Simulation summary

Crystal; Case; Functional; Remark; Result
Cu3Se2/AlGaAs2(001) interface; -; r2SCAN with HSE06 band edges; this method failed its lab check; "electron barrier 1.05 eV; hole barrier 0.69 eV"
P impurity on the Si site at the Al(001)/Si(001) interface; areal density 1.69 × 10¹⁴ cm⁻²; HSE; "a lone dopant may differ; an idealized interface; the same calculation in r2SCAN failed its lab check"; "electron barrier 0.72 eV; hole barrier 0.43 eV"
lithium metasilicate-type Li2SiO3(100) covered by Sb(0001); -; r2SCAN+rVV10 with HSE06 band edges; -; electron barrier 4.33 eV
Pd/Ga2AsP(001) interface; -; r2SCAN with HSE06 band edges; "this method failed a lab check: a barrier's change between two contacts on one III–V crystal; this method failed a lab check: a barrier's change between two nitrides or other such compounds on Si or Ge"; "electron barrier 1.22 eV; hole barrier 0.58 eV"
RuSb/GaAs(001) interface; -; r2SCAN with HSE06 band edges; this method failed its lab check; "electron barrier 0.87 eV; hole barrier 0.35 eV"
Si0.8Al0.2O1.38N0.35/4H-SiC heterojunction; -; r2SCAN with hybrid band edges; "a learned potential made the glass; this method failed a lab check: barrier for electrons"; electron barrier 2.269 eV
orthorhombic perovskite-type LaScO3(100) covered by CuPd(110); -; r2SCAN+rVV10 with HSE06 band edges; -; electron barrier 2.91 eV
Pt(100) (Fm-3m) on top of HgCdTe2(001) (P-4m2) [zincblende (100)]; -; r2SCAN+rVV10 with HSE06 band edges; this method failed a lab check: a barrier's change between two metals on one substrate; "electron barrier -0.03 eV; hole barrier 0.46 eV"
Ca5Si3 on Si(110); -; r2SCAN with HSE06 band edges; -; "electron barrier 0.60 eV; hole barrier 0.52 eV"
ScPt3 on InGaP2(001); -; r2SCAN with HSE06 band edges; this method failed its lab check; "electron barrier 0.42 eV; hole barrier 1.31 eV"
RhO2/AlGaN2(10-10) interface; -; r2SCAN with HSE06 band edges; this method failed its lab check; "electron barrier 2.32 eV; hole barrier 1.86 eV"
ZrOs2/c-BN(001) interface; -; r2SCAN with HSE06 band edges; this method failed its lab check; "electron barrier 3.53 eV; hole barrier 2.25 eV"
Au(111) on HfSiO4(100) (zircon structure); -; r2SCAN+rVV10 with HSE06 band edges; -; electron barrier 3.01 eV
rutile-type SnO2(101) covered by Pb(001); -; r2SCAN+rVV10 with HSE06 band edges; -; electron barrier -0.26 eV
ErS/ZnSe(110) interface; -; r2SCAN with HSE06 band edges; "this method failed its lab check; 4f levels left out"; "electron barrier 0.25 eV; hole barrier 2.04 eV"
YZn12/4H-SiC(000-1) interface; -; r2SCAN with HSE06 band edges; this method failed its lab check; "electron barrier 2.52 eV; hole barrier 0.61 eV"
ZrSi2 on Si(001), with segregated As; -; r2SCAN with HSE06 band edges; this method failed its lab check; "electron barrier 0.20 eV; hole barrier 0.92 eV"
Mo5Si3(101) (I4/mcm) on top of ZnPdF6(01-12) (R-3); -; r2SCAN+rVV10 with HSE06 band edges; this method failed a lab check: a barrier's change between two metals on one substrate; "electron barrier 0.49 eV; hole barrier 3.41 eV"
Cr5B3(112) (I4/mcm) on top of ZnS(10-10) (P63mc) [4H polytype]; -; r2SCAN+rVV10 with HSE06 band edges; this method failed a lab check: a barrier's change between two metals on one substrate; "electron barrier 1.08 eV; hole barrier 2.37 eV"
Ta2B/GaN(0001) interface; -; r2SCAN with HSE06 band edges; this method failed its lab check; "electron barrier -0.37 eV; hole barrier 3.52 eV"
amorphous Ta1O1.52N0.65 on GaN; -; r2SCAN with hybrid band edges; "a learned potential made the glass; this method failed a lab check: barrier for electrons"; electron barrier 0.545 eV
TbAs(100) (Fm-3m) on top of HgCdTe2(001) (P-4m2) [zincblende (100)]; -; r2SCAN+rVV10 with HSE06 band edges; "this method failed a lab check: a barrier's change between two metals on one substrate; 4f levels left out"; "electron barrier -0.11 eV; hole barrier 0.55 eV"
Pt(111) on BaO(110) (rock salt structure); -; r2SCAN+rVV10 with HSE06 band edges; -; electron barrier 1.45 eV
Lu3Si5/Si(111) interface, with interfacial B; -; r2SCAN with HSE06 band edges; this method failed its lab check; "electron barrier 0.12 eV; hole barrier 1.00 eV"